DFT results

Formula; Symmetry; Case; Functional; Remark; Result
CrCl2F; Immm; -; r²SCAN+U+rVV10; -; "largest atomic magnetic moment 2.41 Bohr magnetons; magnetic polarization J 0.00 T; E(lowest non-FM order) − E(FM) -21 meV per magnetic atom"
Sr16Bi7PdSc7HfO48; P-1; (111) surface; r2SCAN; may be polar; surface energy γ 1.3 J/m^2
NaTlF2; Cmcm; no spin; r2SCAN; -; volume 23 Å^3/atom
Zn2Sn2As3N; C2; -; r2SCAN; -; bulk modulus B 75 GPa
Ni3CuN; Pm-3m; compare: elements; LDA; -; "LDA equilibrium volume 9.68 Å^3/atom; energy of formation ΔE_f (DFT-LDA) -0.146 eV atom⁻¹; LDA max. site moment 0.00 Bohr magnetons"
trigonal Sm₃IrIn₅; P321; -; r2SCAN; -; volume 25 Å^3/atom
cubic MgIr₂Ge; Fm3̄m; -; r2SCAN; -; "mean surface energy of the equilibrium morphology 1.16 J/m^2; area fraction of the dominant facet family in the Wulff shape 100 %; particle flatness (Wulff model) 1; equilibrium crystal shape (ECS) elongation 1; degree of sphericity of the equilibrium crystal habit 0.90; formation energy at a particle size of 5 nm -0.223 eV atom⁻¹"
monoclinic Cu₂BeSiTeS₃; Pc; -; HSE06; -; volume 19 Å^3/atom
monoclinic MgBe₂F₆; C2; -; HSE06; -; computed minimum direct band gap 9.87 eV
tetragonal In₅As₄P; I4̄; -; HSE06; -; computed band gap 0.6 eV
orthorhombic La₂Ni₂In; Cmmm; -; PBEsol; -; volume 22 Å^3/atom
rhombohedral CaScS₂; R3̄m; -; PBEsol; -; computed band gap 0.0 eV
tetragonal MgCdSiS₄; I4̄; -; r²SCAN+rVV10; -; "density ρ 3.13 g/cm3; formation energy ΔE_cp relative to the most competing phases 58 meV/atom; cohesive energy per atom 3.90 eV atom⁻¹"
cubic V₆NiGe; Pm3̄; -; PBEsol; the magnetic order is undecided; "largest atomic magnetic moment 0.19 Bohr magnetons; magnetic polarization J 0.17 T; spin polarization ratio at the Fermi energy (absolute value) 4 %; E(lowest non-FM order) − E(FM) 1 meV per magnetic atom"
Ag16Cd7TcSi8Te8Se24; Cm; -; r2SCAN; -; "largest atomic magnetic moment 3.38 Bohr magnetons; magnetic polarization J 0.00 T; E(lowest non-FM order) − E(FM) -2 meV per magnetic atom"
rhombohedral Ag₂₄GaSi₇O₃₂; R3; -; r2SCAN; -; ΔE_f -1.1 eV atom⁻¹